Calculated properties

Q: What does r2SCAN give for diffusion of the interstitial C along the (211) twin boundary in θ-CuAl2 (remark: not checked against measurements)?
A: The segregation energy from the same defect in bulk CuAl2 (negative if bound) is -0.20 eV.

Task: estimate the PBEsol result for diffusion of the Cu self-interstitial along the metastable form of the coincidence interface of Al-terminated θ-CuAl2(001) with Ta-terminated WC-type TaN(0001) (coincidence-site match of 3:15 surface cells, θ = 15°, TaN strain 0.1%, -3.7%) (remark: the same calculation in r2SCAN missed its lab check; an idealized interface; the clean interface may be only metastable).
Answer: segregation energy from the same defect in bulk CuAl2 (negative if bound) -1.06 eV